Compound; Case; Functional; Remark; Result
hydrolysis of the Si–H bond of SiF3-H in water; +3 explicit H2O, pure H2O, associative, not the lowest path found; r2SCAN-D4/SMD//B3LYP-D4; "this method missed its lab check; rough, as a constrained structure stands in for a saddle"; maximum Gibbs energy rise from the reactants or any minimum to a later transition state at 25 °C 44.8 kJ mol⁻¹
exchange reaction Co(CH2CHCH2)(CO)3(g) + Si2H6(g) → CoH(CO)3(g) + CH2CHCH2SiH2SiH3(g); -; r2SCAN-D4//ωB97X-D3(BJ); "not checked against measurements; DFT didn't confirm the whole path; a structure keeps a stray imaginary mode; part of the path wasn't followed, so the barrier may be higher"; enthalpy of activation at 298 K measured from the separated reactants along the singlet path 130.4 kJ mol⁻¹